Calculated properties

Li as an interstitial at the interface of Si0.5Ge0.5 on Si(001), 1.69×10¹⁴ per cm² by HSE06 (remark: the alloy is an ordered stand-in) → interstitial site energy in the bulk-like region of Si, referenced to the main interfacial site 0.06 eV, energy change on moving from the main interface site to an interstitial site in the interface 0.00 eV, interstitial site energy in the bulk-like region of Si0.5Ge0.5, referenced to the main interfacial site 0.00 eV
Zn_In substitutional defect at the interface between TiN(001) and InP(001), 1.43·10¹⁴ at./cm² by r²SCAN (remark: a nearly equal site gives another shift; an idealized interface; this method failed its lab check on Si and Ge) → energy at the In site in bulk InP relative to the main interface site 0.52 eV, E(In site, 6th atomic layer of InP) − E(main interface site) 0.32 eV, relative energy E_rel at the indium site in the 4th atomic plane of InP (main interface site as reference) 0.05 eV, E(In site, 2nd InP atomic layer) − E(main interface site) 0.00 eV
substitutional Te on Ge or Si sites at the Si/Si0.75Ge0.25(001) heterointerface, 1.66·10¹⁴ at./cm² by r²SCAN (remark: the alloy is an ordered stand-in) → total energy with the impurity replacing Si in the first atomic layer of Si0.75Ge0.25 minus that with it at the main interface site 0.05 eV, total energy with the impurity replacing Si in the first atomic layer of Si minus that with it at the main interface site 0.04 eV, energy at the substitutional site in the second Si atomic layer relative to the main interface site 0.00 eV, relative energy when substituting for Si in the bulk-like region of Si (main interface site = 0) 0.01 eV
tin replacing silicon at the interface between Sc3Si5(11-20) and Si(001), 1.12·10¹⁴ at./cm² by HSE06 (remark: an idealized interface; the same calculation in r2SCAN failed its lab check) → relative energy when substituting for Si in the bulk-like region of Si (main interface site = 0) 0.64 eV, dopant energy on the Si lattice site in the third Si atomic layer from the interface, relative to the primary interface site 0.44 eV, total energy with the impurity replacing Si in the first atomic layer of Si minus that with it at the main interface site 0.00 eV, energy at the Si site in bulk Sc3Si5 relative to the main interface site 0.49 eV
Al in place of Si at the interface of TiSi(001) on Si(111), 1.95×10¹⁴ per cm² by r²SCAN (remark: a nearly equal site gives another shift; the contact is strongly strained; an idealized interface; this method failed its lab check) → energy at the Si site in bulk TiSi relative to the main interface site 0.54 eV
Si→Se substitution at the NiSi(001)/Si(001) junction interface, 1.12·10¹⁴ at./cm² by HSE06 (remark: a nearly equal site gives another shift; the contact is strongly strained; an idealized interface; the same calculation in r2SCAN failed its lab check) → relative energy when substituting for Si in the bulk-like region of Si (main interface site = 0) 2.13 eV, dopant energy on the Si lattice site in the third Si atomic layer from the interface, relative to the primary interface site 0.36 eV, energy at the substitutional site in the second Si atomic layer relative to the main interface site 0.05 eV, total energy with the impurity replacing Si in the first atomic layer of Si minus that with it at the main interface site 0.00 eV, energy at the Si site in bulk NiSi relative to the main interface site 1.88 eV
interstitial chlorine atom at the interface of Al0.25Ga0.75N grown on (0001)-oriented GaN, 2.85·10¹⁴ at./cm² by r²SCAN (remark: a nearly equal site gives another shift) → interstitial site energy in the bulk-like region of GaN, referenced to the main interfacial site 0.07 eV, energy change on moving from the main interface site to an interstitial site in the interface 0.00 eV, interstitial site energy in the bulk-like region of Al0.25Ga0.75N, referenced to the main interfacial site 0.09 eV
Sc_Ni substitutional defect at the interface between NiGe(101) and Ge(111), 1.79·10¹⁴ at./cm² by r²SCAN (remark: another sort of site lies lower; a nearly equal site gives another shift; a lone dopant may differ; an idealized interface; this method failed its lab check) → relative energy when substituting for Ge in the bulk-like region of Ge (main interface site = 0) 2.45 eV, energy change on moving from the main interface site to an interstitial site in the interface -0.21 eV, E(Ni site, 2nd NiGe atomic layer) − E(main interface site) 0.00 eV, relative energy (substituting for Ge in atomic layer 3 of NiGe, vs. main interface site) -0.35 eV, energy at the Ni site in bulk NiGe relative to the main interface site 1.11 eV, energy at the Ge site in bulk NiGe relative to the main interface site 0.57 eV
Be_Al or Be_Ga at the Al0.5Ga0.5As/GaAs(001) interface, 1.56·10¹⁴ at./cm² by HSE06 → energy at the Ga site in bulk GaAs relative to the main interface site -0.03 eV, relative energy E_rel at the gallium site in the 4th atomic plane of GaAs (main interface site as reference) 0.00 eV, E(Ga site, 2nd GaAs atomic layer) − E(main interface site) 0.04 eV, energy at the Al site in bulk Al0.5Ga0.5As relative to the main interface site 0.15 eV
germanium replacing silicon at the interface between TiSi(101) and Si(001), 1.69·10¹⁴ at./cm² by HSE06 (remark: an idealized interface; the same calculation in r2SCAN failed its lab check) → relative energy when substituting for Si in the bulk-like region of Si (main interface site = 0) 0.07 eV, dopant energy on the Si lattice site in the third Si atomic layer from the interface, relative to the primary interface site 0.06 eV, energy at the substitutional site in the second Si atomic layer relative to the main interface site 0.04 eV, total energy with the impurity replacing Si in the first atomic layer of TiSi minus that with it at the main interface site 0.00 eV, energy at the Si site in bulk TiSi relative to the main interface site 0.42 eV
B substituting for Si at the type-B CoSi2(111)/Si(111) interface, 1.95·10¹⁴ at./cm² by HSE06 (remark: another sort of site lies lower; the contact is strongly strained; a lone dopant may differ; an idealized interface; the same calculation in r2SCAN failed its lab check) → relative energy when substituting for Si in the bulk-like region of Si (main interface site = 0) 0.26 eV, dopant energy on the Si lattice site in the third Si atomic layer from the interface, relative to the primary interface site 0.00 eV, energy at the substitutional site in the second Si atomic layer relative to the main interface site 0.08 eV, energy at the Si site in bulk CoSi2 relative to the main interface site 0.42 eV
Zn_Al or Zn_Ga at the Al0.25Ga0.75As/GaAs(001) interface, 1.56·10¹⁴ at./cm² by r²SCAN → energy at the Ga site in bulk Al0.25Ga0.75As relative to the main interface site 0.06 eV, energy at the Al site in bulk Al0.25Ga0.75As relative to the main interface site 0.05 eV
Fe_i at the SiO2/Si(001) interface (abrupt interface model), 1.69·10¹⁴ at./cm² by r²SCAN (remark: energies inside the oxide are probably several eV too high; an idealized interface; this method failed its lab check) → interstitial site energy in the bulk-like region of Si, referenced to the main interfacial site -0.18 eV, energy change on moving from the main interface site to an interstitial site in the interface 0.00 eV, energy at the O site in bulk SiO2 relative to the main interface site 2.45 eV, interstitial site energy in the bulk-like region of SiO2, referenced to the main interfacial site 2.66 eV
Ga in place of Ge or Si at the interface of NiSi0.5Ge0.5(10-1) on Si0.5Ge0.5(111), 1.88×10¹⁴ per cm² by r²SCAN (remark: an idealized interface; this method failed its lab check) → E(Ge site, 2nd NiSi0.5Ge0.5 atomic layer) − E(main interface site) 0.11 eV, energy at the Ge site in bulk NiSi0.5Ge0.5 relative to the main interface site 0.22 eV
Si_Ga substitutional defect at the interface between ZrB2(0001) and GaN(0001), 2.85·10¹⁴ at./cm² by r²SCAN (remark: a lone dopant may differ; an idealized interface; this method failed its lab check on Si and Ge) → energy at the Ga site in bulk GaN relative to the main interface site 1.34 eV, ΔE vs. main interface site (replacing Ga, GaN atomic layer 5) 0.61 eV, relative energy (substituting for Ga in atomic layer 3 of GaN, vs. main interface site) 0.00 eV, total energy with the impurity replacing Ga in the first atomic layer of GaN minus that with it at the main interface site 0.13 eV
P in place of Ge at the interface of NiGe(001) on Ge(001), 1.03×10¹⁴ per cm² by r²SCAN (remark: the contact is strongly strained; an idealized interface; this method failed its lab check) → relative energy when substituting for Ge in the bulk-like region of Ge (main interface site = 0) 1.11 eV, relative energy (Ge site in the 7th atomic layer of Ge vs. main interface site) 0.86 eV, dopant energy on the Ge lattice site in the third Ge atomic layer from the interface, relative to the primary interface site 0.32 eV, total energy with the impurity replacing Ge in the first atomic layer of Ge minus that with it at the main interface site 0.04 eV, relative energy (substituting for Ge in atomic layer 3 of NiGe, vs. main interface site) 0.04 eV, E(Ge site, 6th atomic layer of NiGe) − E(main interface site) 0.00 eV
tellurium impurity on the Si site at the C49 TiSi2(021)/Si(110) interface, 1.19·10¹⁴ at./cm² by r²SCAN (remark: the contact is strongly strained; an idealized interface; this method failed its lab check) → relative energy when substituting for Si in the bulk-like region of Si (main interface site = 0) 2.46 eV, energy on the substitutional site in the fifth atomic layer of Si relative to the main interface site 2.33 eV, dopant energy on the Si lattice site in the third Si atomic layer from the interface, relative to the primary interface site 1.44 eV, total energy with the impurity replacing Si in the first atomic layer of Si minus that with it at the main interface site 0.00 eV, substitutional impurity energy on the Si site in the second atomic layer of C49-TiSi2, relative to the main interface site 0.44 eV, ΔE(X_Si, bulk C49-TiSi2), referenced to the main interface site 2.00 eV
S in place of Si at the interface of NiSi(100) on Si(111), 1.3×10¹⁴ per cm² by r²SCAN (remark: the contact is strongly strained; an idealized interface; this method failed its lab check) → relative energy when substituting for Si in the bulk-like region of Si (main interface site = 0) 1.61 eV, energy for Si-site substitution in the sixth atomic plane of Si with respect to the main interfacial site 1.50 eV, dopant energy on the Si lattice site in the third Si atomic layer from the interface, relative to the primary interface site 0.61 eV, energy at the substitutional site in the second Si atomic layer relative to the main interface site 0.18 eV, total energy with the impurity replacing Si in the first atomic layer of Si minus that with it at the main interface site 0.00 eV, energy at the Si site in bulk NiSi relative to the main interface site 0.97 eV
La_Ni substitutional defect at the interface between NiSi(100) and Si(111), 1.3·10¹⁴ at./cm² by r²SCAN (remark: another sort of site lies lower; the contact is strongly strained; an idealized interface; this method failed its lab check) → relative energy when substituting for Si in the bulk-like region of Si (main interface site = 0) 2.36 eV, energy at the substitutional site in the second Si atomic layer relative to the main interface site -0.90 eV, interfacial substitutional (Ni site) energy offset from the main interface site 0.01 eV, total energy with the impurity replacing Ni in the first atomic layer of NiSi minus that with it at the main interface site 0.08 eV, relative energy E_rel at the nickel site in the 4th atomic plane of NiSi (main interface site as reference) 0.00 eV, energy at the Ni site in bulk NiSi relative to the main interface site 2.59 eV
Sn substituting for Ga at the Au(001)/β-Ga2O3(100) interface, 2.83·10¹⁴ at./cm² by r²SCAN (remark: a lone dopant may differ; an idealized interface; this method failed its lab check on Si and Ge) → −E_seg for a dopant on the Ga site in bulk β-Ga2O3, with E_seg = E(main interface site) − E(bulk) 1.57 eV, ΔE of the dopant on an Ga site, atomic layer 6 of β-Ga2O3 (main interface site = 0) 1.50 eV, substitutional site energy on the Ga site in the fourth atomic layer of β-Ga2O3, relative to the main interface site 2.21 eV, E(X_Ga, first atomic layer of β-Ga2O3) − E(X, main interface site) 0.00 eV
W_Ti substitutional defect at the interface between TiSi(101) and Si(001), 1.69·10¹⁴ at./cm² by HSE06 (remark: an idealized interface; the same calculation in r2SCAN failed its lab check) → E(Ti site, 2nd TiSi atomic layer) − E(main interface site) 0.00 eV, energy at the Ti site in bulk TiSi relative to the main interface site 0.13 eV
Zn incorporated on Ge or Si sites at the boundary between the Ge layer and the underlying Si(111), 1.95·10¹⁴ at./cm² by r²SCAN → relative energy when substituting for Si in the bulk-like region of Si (main interface site = 0) 0.83 eV, energy for Si-site substitution in the sixth atomic plane of Si with respect to the main interfacial site 0.83 eV, dopant energy on the Si lattice site in the third Si atomic layer from the interface, relative to the primary interface site 0.74 eV, energy at the substitutional site in the second Si atomic layer relative to the main interface site 0.68 eV, total energy with the impurity replacing Si in the first atomic layer of Si minus that with it at the main interface site 0.52 eV, total energy with the impurity replacing Ge in the first atomic layer of Ge minus that with it at the main interface site 0.10 eV
Ge_Al or Ge_Ga at the Al0.25Ga0.75N/GaN(0001) interface, 2.85·10¹⁴ at./cm² by HSE06 → energy at the Ga site in bulk GaN relative to the main interface site -0.04 eV, relative energy (substituting for Ga in atomic layer 3 of GaN, vs. main interface site) 0.00 eV, total energy with the impurity replacing Ga in the first atomic layer of GaN minus that with it at the main interface site 0.02 eV, energy at the Al site in bulk Al0.25Ga0.75N relative to the main interface site 0.03 eV
boron replacing silicon at the interface between NiSi(212) and Si(001), 1.69·10¹⁴ at./cm² by r²SCAN (remark: the contact is strongly strained; an idealized interface; this method failed its lab check) → relative energy when substituting for Si in the bulk-like region of Si (main interface site = 0) 0.46 eV, relative energy (Si site in the 7th atomic layer of Si vs. main interface site) 0.37 eV, dopant energy on the Si lattice site in the third Si atomic layer from the interface, relative to the primary interface site 0.01 eV, energy at the substitutional site in the second Si atomic layer relative to the main interface site 0.00 eV, total energy with the impurity replacing Si in the first atomic layer of Si minus that with it at the main interface site 0.38 eV, energy at the Si site in bulk NiSi relative to the main interface site 0.92 eV